DFT results

r²SCAN+rVV10 predicts that Zn substituting for Cu in Pt3Cu2Al10 (space group I4/mmm) (sublattice concentration 1/4) has an electronic DOS in a window of about ±0.4 eV centered on the Fermi energy of 0.344 states/eV per atom.
rMS-RPBEl predicts that the (101) surface of BaRh2B2 (space group I4/mmm) (7.3 Å film) has a WF of 3.7 eV.
HSE predicts that Ga4AlAsSb4 (010) (space group Cm) (6.4 Å thick film) has an E_vac − E_VBM of 5.1 eV.
HISS predicts that Pb2CdSeTe2 (space group C2/m) has a theoretical direct band gap of 1.312 eV.
vdW-DF-cx predicts that Ti2Au (001) (space group I4/mmm) (5.6 Å thick film) has a WF of 4.2 eV.
PET-OMat-S (machine-learned potential) predicts that Ir substituting for Co (next to 8 Co) in Co3Ga (space group Fm-3m) (sublattice concentration 1/24) has a substitution energy E_sub of 0.4 eV.
HISS predicts that CoNi2 (001) (space group Immm) (11.0 Å thick film) (remark: doubtful: the cells may be in different spin or electronic states, so their differences needn't come from the stated change) has an electronic DOS in a window of about ±0.2 eV centered on the Fermi energy of 0.255 states/eV per atom, a spin polarization P close to the Fermi level of -18.19 % and a largest on-site spin moment of 2.252 μ_B.
PET-MAD-S 1.6 (machine-learned potential) predicts that the (110) surface of Sc2RhZn (space group Fm-3m) (4.6 Å film) has a surface energy γ of 1.3 J m⁻².
SOGGA gives the neutral P self-interstitial in La4SbP2Se (space group P2/m) (32-atom supercell, referenced to the pure elements) (remark: doubtful: it includes the strain energy of another functional's geometry) an E_form of 0.9 eV.
r²SCAN gives YZn4Ga2 (110) (space group Cmmm) (7.7 Å thick film) an electronic DOS in a window of about ±0.2 eV centered on the Fermi energy of 0.336 states/eV per atom.
GGA-PBEsol predicts that TiTaAl4 (010) (space group Cmcm) (18.2 Å thick film) has a surface energy γ of 1.9 J m⁻².
r²SCAN gives the (11-20) surface of 6R-CaSi2 (space group R-3m) (5.8 Å film) a WF of 3.7 eV.
r²SCAN predicts that Pt substituting for Ir in Sr2IrCoSi2 (space group P-4m2) (1 in 4) has an electronic DOS in a window of about ±0.4 eV centered on the Fermi energy of 0.480 states/eV per atom.
LDA predicts that the (010) surface of ScZr5N6 (space group C2/m) (4.8 Å film) has an electronic DOS in a window of about ±0.2 eV centered on the Fermi energy of 0.629 states/eV per atom.
PBEsol+DMFT predicts that Mo substituting for vanadium (site 2 of 3) in V5S8 (space group C2/m) (sublattice concentration 1/10) has a largest screened d-shell local moment in the paramagnetic phase of 2.136 μ_B and a maximum equal-time d-shell moment of 2.511 μ_B.
r²SCAN predicts that In2Al3PAs4 (space group P1) has a length of lattice vector a of 4.094 Å, a unit-cell edge length b of 5.803 Å and a lattice parameter c of 10.85 Å.